DFT results

Crystal & Symmetry & Case & Functional & Remark & Result \\
\hline
Ti2NbMo2 & R-3m & - & r2SCAN & the magnetic order is undecided & largest atomic moment 0.13 μB; magnetisation 0.05 T; size of the spin polarisation at Fermi level 2 %; lead of parallel spins over the best other order 1 meV per magnetic atom \\
B2 Ca1 O6 Pb1 & R-3 & no spin & r2SCAN & - & theoretical band gap 2.5 eV \\
K2ZnSiTe4 & I-42m & - & r2SCAN+rVV10 & - & magnetic moment 0.0 μB per atom \\
AgCrF4 & P21/c & - & HSE06 & - & theoretical least direct gap 4.07 eV; density 4.76 g/cm³; energy above competing phases 10 meV/atom \\